First-principles data

Si$_{2}$Se$_{3}$S (space group P2$_{1}$, No. 4) by rVV10 => direction-averaged hole mass m$_{h}$ (harmonic mean) 1.204 m₀, Hill-averaged shear modulus G$_{H}$ 10.12 GPa, Young's modulus (Voigt–Reuss–Hill average) 25.83 GPa, maximum zone-centre vibrational frequency of the computational cell 490.3 cm⁻¹, mixing energy relative to SiS$_{2}$ and SiSe$_{2}$ in the P21/c structure 2.557 meV atom⁻¹, ν$_{H}$ 0.277
Sr$_{2}$MnO$_{3}$ (space group Immm, No. 71) by HSE06 hybrid DFT (remark: without LO-TO splitting) => highest-frequency Γ mode without LO–TO splitting 519 cm⁻¹
Cs2ZrBr6 (space group P-3m1) by DFT-LDA (remark: doubtful) => average electron effective mass 1.53 m₀
HgZn2Te3 (space group C2221) by PET-OMat-S (machine-learned potential) => ΔH$_{f}$ -0.36 eV/atom
HgAlTlSnBr4 (space group Cm) by PET-MAD-S 1.6 (machine-learned potential) (remark: doubtful: it relaxed to a cell whose proportions differ from the given one's by over 8%) => speed of sound (shear waves, polycrystal) 1.100 km s⁻¹, elastic Debye temperature θ$_{D}$ 114.7 K
ZrVB$_{4}$ (space group P6/mmm, No. 191), superlattice, 1/1 stacking by HISS => mean density of states in a window of roughly ±0.4 eV centred on E$_{F}$ 0.245 states/eV per atom
D022 TaAl3 (space group I4/mmm) by GGA-PBEsol => ΔH$_{f}$ -0.32 eV/atom [expt.: formation enthalpy -95.3 kJ/mol (298 K, Knudsen effusion mass spectrometry)]
Ti$_{3}$Co (space group Immm, No. 71), applied [100]–[001] shear of +1.5% by HSE06 hybrid DFT => lowest ω$_{opt}$(Γ) (< 0 if imaginary) 157.5 cm⁻¹
Ta2NbAsSb2 (space group Amm2) by r2SCAN meta-GGA => ΔH$_{f}$ -0.25 eV/atom
Ag2Zn2AlGaTe6 (space group P1), at 1.5 GPa by GGA-PBEsol => lowest ω$_{opt}$(Γ) (< 0 if imaginary) 28.89 cm⁻¹
Cu$_{2}$TiS$_{3}$ (space group C2/m, No. 12) by HSE06 hybrid DFT => volume per atom 17.3 A^3/atom
tetragonal H$_{4}$NBr, [100] axis strained uniaxially by +0.75% by r²SCAN+D3(BJ) => lowest ω$_{opt}$(Γ) (< 0 if imaginary) 72.93 cm⁻¹
indium orthophosphate (space group I4$_{1}$/amd, No. 141) by MS2 => average electron effective mass 0.35 m₀
Cu$_{2}$ZnSnSe$_{3}$Te (space group Cm, No. 8), +1.2% (001) biaxial strain by r2SCAN meta-GGA => volume per atom 24.7 A^3/atom
Co$_{6}$N (space group P$\bar{3}$1m, No. 162) by HSE06 hybrid DFT => net magnetization 1.75 μ_B/atom
MnHgCl2 (space group C2/m) by WC => calculated VBM–CBM gap 0.61 eV
Nb$_{2}$MoZn (space group P4/mmm, No. 123) by HSE06 hybrid DFT (remark: doubtful) => mean Fermi velocity ⟨v$_{F}$⟩ 5.078 10⁵ m/s
Pt9Cd2In (space group P-3m1) by MS-PBEl => mean density of states in a window of roughly ±0.4 eV centred on E$_{F}$ 0.770 states/eV per atom, mixing energy relative to Pt$_{3}$In and Pt$_{3}$Cd in the Pm$\bar{3}$m structure 1.194 meV atom⁻¹
Ga$_{3}$Al$_{5}$As$_{4}$P$_{4}$ (space group R3m, No. 160) by PET-OMAD-S (machine-learned potential) => lowest ω$_{opt}$(Γ) (< 0 if imaginary) 34.68 cm⁻¹, orientation-averaged phonon thermal conductivity at room temperature 23.71 W/m·K, phonon thermal conductivity perpendicular to the c-axis at room temperature 28.94 W/m·K, κ$_{L}$,c(300 K) 13.24 W/m·K, mean κ$_{lat}$ of the monoisotopic crystal at room temperature 23.93 W/m·K
Sr$_{3}$PbS$_{4}$ (space group P4/mmm, No. 123) by r2SCAN meta-GGA => average electron effective mass 0.23 m₀
Fr$_{2}$ZnTe$_{2}$ (space group Ibam, No. 72) by DD-PBE0 => calculated direct gap E$_{g}$,dir 3.010 eV
GaAl2N3 (space group P3m1), at 1.5 GPa by mBEEF => volume per atom 10.6 A^3/atom
TiNb$_{5}$ (space group Cmmm, No. 65) by HSE06 hybrid DFT => lowest ω$_{opt}$(Γ) (< 0 if imaginary) 41.39 cm⁻¹
platinum manganese (space group Pmma, No. 51) by HSEsol (remark: not the ground state; doubtful) => net magnetization 2.36 μ_B/atom